Simulation summary

[PET-MAD-S 1.6 (machine-learned potential)] La4InGa3 (space group R-3m): formation energy from the elements = -0.61 eV atom⁻¹
[SevenNet-0 (machine-learned potential)] NbPd12Al3 (space group P4/mmm): formation energy from the elements = -0.59 eV atom⁻¹
[r2SCAN+rVV10] Ca2RuSi2 (space group C2/m) (remark: doubtful: it includes the strain energy of another functional's geometry): formation energy from the elements = -0.62 eV atom⁻¹
[HSE06 hybrid DFT] Na2Li2ZrS3O (space group Cm): formation energy from the elements = -1.74 eV atom⁻¹
[r2SCAN+D3(BJ)] Hf2ZrTi2S10 (space group C2/m): formation energy from the elements = -1.75 eV atom⁻¹
[HSE06 hybrid DFT] ScZrIn (space group P6_3/mmc) (remark: doubtful: it includes the strain energy of another functional's geometry): formation energy from the elements = -0.36 eV atom⁻¹
[r2SCAN+D3(BJ)+SOC] BaCaSb (space group P4/nmm): formation energy from the elements = -1.03 eV atom⁻¹
[r2SCAN meta-GGA] Sn2Ni4SeS5 (space group Cm): formation energy from the elements = -0.40 eV atom⁻¹
[SevenNet-0 (machine-learned potential)] MoAlSb (space group I4mm): formation energy from the elements = -0.11 eV atom⁻¹
[PET-MAD-S 1.6+D3(BJ) (machine-learned potential)] CdHg2SSe2 (space group Cmc2_1): formation energy from the elements = -0.43 eV atom⁻¹
[DFT-LDA] CaIr2Al9 (space group P6/mmm) (remark: doubtful: it includes the strain energy of another functional's geometry): formation energy from the elements = -0.50 eV atom⁻¹
[MACE-MPA-0 (machine-learned potential)] ScV4Ru5 (space group P4/mmm): formation energy from the elements = -0.33 eV atom⁻¹